Computed values

[HSE06 on r2SCAN geometries] InGaZnO4 (amorphous, low density, 5.24 g/cm³), Ga atom (bonded to 4 O at 1.77 to 1.93 Å), defect-free, quenched sample 1 (remark: such values missed their lab check; a learned potential made the glass; the sign means little, as η is near 1): quadrupole coupling C_Q of ⁷¹Ga = 23.2 MHz
[HSE06 on r2SCAN geometries] non-crystalline In–Ga–Zn oxide with [In]:[Ga]:[Zn] = 1:3:6, Ga atom (with a share of the trapped electrons; neighbours O at 1.82, 1.88 and 1.93 Å; nearest metal Ga at 2.35 Å; 4.18 Å from the defect) at interstitial H (charge -1; as a hydroxyl; nearest metals Zn at 2.3 Å, Zn at 2.4 Å, Ga at 2.4 Å, Zn at 2.7 Å and Zn at 2.9 Å) (remark: such values missed their lab check; a learned potential made the glass; metals trap two of the electrons, and in HSE06 such forms are almost never as stable as charge +1): quadrupole coupling C_Q of ⁷¹Ga = -23.1 MHz, field-gradient asymmetry η = 0.85
[DFT (r2SCAN)] non-crystalline In–Ga–Zn oxide with [In]:[Ga]:[Zn] = 1:1:4, Ga atom (bonded to 4 O; 3.87 Å from the defect) at an O vacancy holding one H (charge +1; as H on metal; the missing O was bonded to 1 In and 2 Zn; nearest metals Zn at 1.8 Å, In at 2.0 Å, Zn at 3.0 Å, Zn at 3.1 Å and Ga at 3.1 Å) (remark: such values missed their lab check; a learned potential made the glass): quadrupole coupling C_Q of ⁷¹Ga = -14.2 MHz, field-gradient asymmetry η = 0.78
[HSE06 on r2SCAN geometries] non-crystalline In–Ga–Zn oxide with [In]:[Ga]:[Zn] = 2:2:1, Ga atom (bonded to 4 O at 1.83 to 1.89 Å), defect-free, quenched sample 1 (remark: such values missed their lab check; a learned potential made the glass): quadrupole coupling C_Q of ⁷¹Ga = -7.8 MHz
[LAK on r2SCAN geometries] a-GaZnO (Ga:Zn = 5:1), Ga atom (bonded to 4 O; 3.95 Å from the defect) at interstitial H (charge -1; as a hydroxyl; nearest metals Ga at 2.3 Å, Zn at 2.4 Å, Ga at 2.5 Å, Ga at 2.6 Å and Ga at 2.7 Å) (remark: such values missed their lab check; a learned potential made the glass; metals trap two of the electrons, and in HSE06 such forms are almost never as stable as charge +1; includes a lasting rearrangement of the glass): quadrupole coupling C_Q of ⁷¹Ga = -19.7 MHz
[DFT (r2SCAN)] non-crystalline In–Ga–Zn oxide with [In]:[Ga]:[Zn] = 1:3:2, Ga atom (bonded to 4 O at 1.84 to 1.87 Å), defect-free, quenched sample 1 (remark: such values missed their lab check; a learned potential made the glass; the sign means little, as η is near 1): quadrupole coupling C_Q of ⁷¹Ga = 17.2 MHz, field-gradient asymmetry η = 0.98
[r2SCAN with semicore states] non-crystalline In–Ga–Zn oxide with [In]:[Ga]:[Zn] = 4:2:3, Ga atom (bonded to 5 O at 1.88 to 2.05 Å), defect-free, quenched sample 5 (remark: such values missed their lab check; a learned potential made the glass): quadrupole coupling C_Q of ⁷¹Ga = 10.8 MHz
[DFT (r2SCAN)] amorphous In-Ga-Zn oxide (In:Ga:Zn = 1:1:2), Ga atom (bonded to 4 O; 3.41 Å from the defect) at interstitial H (charge -1; as H on metal; nearest metals Ga at 1.6 Å, Ga at 2.4 Å, In at 2.4 Å, Zn at 2.5 Å and Zn at 3.2 Å) (remark: such values missed their lab check; a learned potential made the glass; usually not the lowest form at this charge; the sign means little, as η is near 1): quadrupole coupling C_Q of ⁷¹Ga = -8.2 MHz, field-gradient asymmetry η = 0.96